Calculations on BaCaOS [P63mc] with SevenNet-l3i5 (machine-learned potential) yield a single-crystal elastic constant C44 of 18.33 GPa, an isotropic Poisson ratio (VRH) of 0.340, a speed of sound (longitudinal, polycrystalline) of 4.398 km/s, a vt (polycrystal) of 2.166 km/s and a Debye temperature from elastic constants of 242.8 K.
With PET-OMat-S (machine-learned potential), we obtain for Cs3LiMoWO8 [P3m1] a single-crystal elastic constant C44 of 2.61 GPa, an isotropic Poisson ratio (VRH) of 0.346, a speed of sound (longitudinal, polycrystalline) of 2.398 km/s, a vt (polycrystal) of 1.163 km/s and a Debye temperature from elastic constants of 138.8 K.
Calculations on BaMgS2O8 [R-3] with PET-MAD-S 1.6+D3(BJ) (machine-learned potential) yield a single-crystal elastic constant C44 of 45.98 GPa, an isotropic Poisson ratio (VRH) of 0.243, a speed of sound (longitudinal, polycrystalline) of 5.413 km/s, a vt (polycrystal) of 3.152 km/s and a Debye temperature from elastic constants of 449.3 K.
With SevenNet-l3i5 (machine-learned potential), we obtain for Nb2CuSn [P4/mmm] a single-crystal elastic constant C44 of 68.76 GPa and an isotropic Poisson ratio (VRH) of 0.380.
Calculations on Cd3Hg2SeTe4 [R3m] with PET-OMat-S (machine-learned potential) yield a single-crystal elastic constant C44 of 12.40 GPa, an isotropic Poisson ratio (VRH) of 0.319, a speed of sound (longitudinal, polycrystalline) of 2.923 km/s, a vt (polycrystal) of 1.506 km/s and a Debye temperature from elastic constants of 153.1 K.
With PET-OMAD-S (machine-learned potential), we obtain for LaYGa2In2 [P-3m1] a single-crystal elastic constant C44 of 45.82 GPa, an isotropic Poisson ratio (VRH) of 0.270, a speed of sound (longitudinal, polycrystalline) of 3.805 km/s, a vt (polycrystal) of 2.137 km/s and a Debye temperature from elastic constants of 245.4 K.
With PET-MAD-S 1.6 (machine-learned potential), we obtain for Cd3Hg2S4Te [R3m] a single-crystal elastic constant C44 of 12.51 GPa, an isotropic Poisson ratio (VRH) of 0.376, a speed of sound (longitudinal, polycrystalline) of 3.460 km/s, a vt (polycrystal) of 1.544 km/s and a Debye temperature from elastic constants of 172.1 K.
With PET-OMat-S (machine-learned potential), we obtain for TiNi2Si2 [P4/mbm] a single-crystal elastic constant C44 of 38.94 GPa, an isotropic Poisson ratio (VRH) of 0.334, a speed of sound (longitudinal, polycrystalline) of 6.533 km/s, a vt (polycrystal) of 3.265 km/s and a Debye temperature from elastic constants of 472.2 K.
Calculations on Cd3Hg2S3Se2 [R3m] with PET-OMat-S (machine-learned potential) yield a single-crystal elastic constant C44 of 14.31 GPa, an isotropic Poisson ratio (VRH) of 0.345, a speed of sound (longitudinal, polycrystalline) of 3.450 km/s, a vt (polycrystal) of 1.676 km/s and a Debye temperature from elastic constants of 184.7 K.
Calculations on HfTaC2 [P4/mmm] with PET-OMAD-S (machine-learned potential) yield a single-crystal elastic constant C44 of 128.0 GPa, an isotropic Poisson ratio (VRH) of 0.240, a speed of sound (longitudinal, polycrystalline) of 5.959 km/s, a vt (polycrystal) of 3.484 km/s and a Debye temperature from elastic constants of 509.6 K.
With SevenNet-0 (machine-learned potential), we obtain for TiNb2RuN4 [P-3m1] a single-crystal elastic constant C44 of 81.94 GPa, an isotropic Poisson ratio (VRH) of 0.341, a speed of sound (longitudinal, polycrystalline) of 7.147 km/s, a vt (polycrystal) of 3.514 km/s and a Debye temperature from elastic constants of 535.4 K.
With PBEsol, we obtain for HfAgZn2 [F-43m] a single-crystal elastic constant C44 of 50.75 GPa, an intraband plasma frequency ωp (isotropic average) of 5.402 eV, a product of resistivity and electron mean free path, averaged over directions of 12.33 10⁻¹⁶ Ω m² and an isotropic Poisson ratio (VRH) of 0.397.
With PET-MAD-S 1.6 (machine-learned potential), we obtain for Ga5N4P [R3m] a single-crystal elastic constant C44 of 74.00 GPa, an isotropic Poisson ratio (VRH) of 0.278, a HV (empirical estimate) of 12.06 GPa, a speed of sound (longitudinal, polycrystalline) of 6.790 km/s, a vt (polycrystal) of 3.766 km/s and a Debye temperature from elastic constants of 533.3 K.
Calculations on Y2TiNbSi2 [P-4m2] with PET-OMat-S (machine-learned potential) yield a single-crystal elastic constant C44 of 54.08 GPa and an isotropic Poisson ratio (VRH) of 0.301.
With LDA, we obtain for KIBr2 [R-3m] a single-crystal elastic constant C44 of -1.22 GPa.
Calculations on Cd2SnS2Te [P3m1] with PET-MAD-S 1.6 (machine-learned potential) yield a single-crystal elastic constant C44 of 19.95 GPa, an isotropic Poisson ratio (VRH) of 0.346, a speed of sound (longitudinal, polycrystalline) of 3.627 km/s, a vt (polycrystal) of 1.760 km/s and a Debye temperature from elastic constants of 203.9 K.
With PET-OMat-S (machine-learned potential), we obtain for Ca2PtGaN [P4/mmm] a single-crystal elastic constant C44 of 38.27 GPa, an isotropic Poisson ratio (VRH) of 0.344, a speed of sound (longitudinal, polycrystalline) of 3.824 km/s, a vt (polycrystal) of 1.864 km/s and a Debye temperature from elastic constants of 230.3 K.
With PET-OMAD-S (machine-learned potential), we obtain for GaSc4InN6 [P3m1] a single-crystal elastic constant C44 of 110.7 GPa, an isotropic Poisson ratio (VRH) of 0.238, a speed of sound (longitudinal, polycrystalline) of 7.960 km/s, a vt (polycrystal) of 4.668 km/s and a Debye temperature from elastic constants of 690.9 K.
Calculations on TiZrSnC [P-6m2] with PET-OMAD-S (machine-learned potential) yield a single-crystal elastic constant C44 of 84.57 GPa, an isotropic Poisson ratio (VRH) of 0.239, a speed of sound (longitudinal, polycrystalline) of 5.776 km/s, a vt (polycrystal) of 3.384 km/s and a Debye temperature from elastic constants of 442.8 K.
With PET-MAD-S 1.6+D3(BJ) (machine-learned potential), we obtain for In4AlAsBi4 [R3m] a single-crystal elastic constant C44 of 18.70 GPa, an isotropic Poisson ratio (VRH) of 0.290, a speed of sound (longitudinal, polycrystalline) of 3.204 km/s, a vt (polycrystal) of 1.744 km/s and a Debye temperature from elastic constants of 178.1 K.
Calculations on TiPb2O6 [P-31m] with SevenNet-0 (machine-learned potential) yield a single-crystal elastic constant C44 of 92.35 GPa, an isotropic Poisson ratio (VRH) of 0.291, a speed of sound (longitudinal, polycrystalline) of 5.084 km/s, a vt (polycrystal) of 2.762 km/s and a Debye temperature from elastic constants of 393.8 K.
Calculations on MgSc2Au [Fm-3m] with HSE06 yield a single-crystal elastic constant C44 of 62.39 GPa, an isotropic Poisson ratio (VRH) of 0.270, a speed of sound (longitudinal, polycrystalline) of 4.689 km/s, a vt (polycrystal) of 2.633 km/s and a Debye temperature from elastic constants of 318.3 K.
With MACE-MPA-0 (machine-learned potential), we obtain for CaTiPd2 [P4/mmm] a single-crystal elastic constant C44 of 32.05 GPa, an isotropic Poisson ratio (VRH) of 0.307, a speed of sound (longitudinal, polycrystalline) of 4.305 km/s, a vt (polycrystal) of 2.271 km/s and a Debye temperature from elastic constants of 284.1 K.
With PET-OMAD-S (machine-learned potential), we obtain for PdNiSi4 [R-3m] a single-crystal elastic constant C44 of 27.13 GPa, an isotropic Poisson ratio (VRH) of 0.414, a speed of sound (longitudinal, polycrystalline) of 5.649 km/s, a vt (polycrystal) of 2.166 km/s and a Debye temperature from elastic constants of 300.0 K.
Calculations on Ta3Mo4 [R-3m] with EAM (force field) yield a single-crystal elastic constant C44 of 89.98 GPa, an isotropic Poisson ratio (VRH) of 0.318, a speed of sound (longitudinal, polycrystalline) of 5.167 km/s, a vt (polycrystal) of 2.671 km/s and a Debye temperature from elastic constants of 349.3 K.
Calculations on Ga3Al5As4Sb4 [R3m] with PET-OMAD-S (machine-learned potential) yield a single-crystal elastic constant C44 of 27.47 GPa, an isotropic Poisson ratio (VRH) of 0.270, a HV (empirical estimate) of 4.548 GPa, a speed of sound (longitudinal, polycrystalline) of 4.590 km/s, a vt (polycrystal) of 2.575 km/s and a Debye temperature from elastic constants of 288.6 K.
With MACE-MPA-0 (machine-learned potential), we obtain for Zr2NbVN4 [P3m1] a single-crystal elastic constant C44 of 117.8 GPa, an isotropic Poisson ratio (VRH) of 0.267, a speed of sound (longitudinal, polycrystalline) of 7.808 km/s, a vt (polycrystal) of 4.405 km/s and a Debye temperature from elastic constants of 655.4 K.
Calculations on Pb3Ge11 [R3m] with PET-OMAD-S (machine-learned potential) yield a single-crystal elastic constant C44 of 19.34 GPa, an isotropic Poisson ratio (VRH) of 0.307, a speed of sound (longitudinal, polycrystalline) of 3.534 km/s, a vt (polycrystal) of 1.866 km/s and a Debye temperature from elastic constants of 208.4 K.
Calculations on RhCo3Zn4 [P4/mmm] with PET-OMat-S (machine-learned potential) yield a single-crystal elastic constant C44 of 109.9 GPa, an isotropic Poisson ratio (VRH) of 0.338, a speed of sound (longitudinal, polycrystalline) of 5.021 km/s, a vt (polycrystal) of 2.486 km/s and a Debye temperature from elastic constants of 357.8 K.
Calculations on MgPd2Ga [P63/mmc] with MACE-MPA-0 (machine-learned potential) yield a single-crystal elastic constant C44 of 28.70 GPa, an isotropic Poisson ratio (VRH) of 0.342, a speed of sound (longitudinal, polycrystalline) of 4.197 km/s, a vt (polycrystal) of 2.055 km/s and a Debye temperature from elastic constants of 266.3 K.
With PET-OMat-S (machine-learned potential), we obtain for ZrTiCSe [R3m] a single-crystal elastic constant C44 of 124.0 GPa, an isotropic Poisson ratio (VRH) of 0.210, a speed of sound (longitudinal, polycrystalline) of 6.880 km/s, a vt (polycrystal) of 4.168 km/s and a Debye temperature from elastic constants of 556.1 K.
With MACE-MPA-0 (machine-learned potential), we obtain for AlLa2Y [P4mm] a single-crystal elastic constant C44 of 30.04 GPa, an isotropic Poisson ratio (VRH) of 0.266, a speed of sound (longitudinal, polycrystalline) of 3.576 km/s, a vt (polycrystal) of 2.019 km/s and a Debye temperature from elastic constants of 213.7 K.